Computed values

Q: What does DFT (r2SCAN) give for the complex formed by a Si-for-Hf substitution and a Ti-for-Hf substitution (Si_Hf–Ti_Hf) in monoclinic hafnium oxide (charge state 0) (remark: such values missed their lab check, which had only other elements)?
A: The initial-state Hf 4f core-level binding energy shift relative to the pristine crystal for an atom 4.2 Å from the defect center is 0.30 eV and the initial-state Hf 4f core-level binding energy shift relative to the pristine crystal for an atom 5.1 Å from the defect center is -0.36 eV.